DFT results

L10 VPt (ε_biax = +2% in the (001) plane) was studied in MEAM (force field), where its lowest optical-branch frequency at the BZ center (negative for an imaginary mode) equals 311.5 cm-1.